TiAlN2 [I41/amd], interstitial phosphorus (P_i) diffusion, resting state: P_N + kicked-out N | PBEsol on rescaled r²SCAN geometries (remark: not checked against measurements; the small cell strains the interstitial, raising its energy; the small cell strains the saddle, raising its energy) | energy barrier to diffusion parallel to the (001) plane uncorrected for zero-point vibrations: 1.81 eV | activation energy for migration in the (001) plane including r2SCAN zero-point energy: 1.79 eV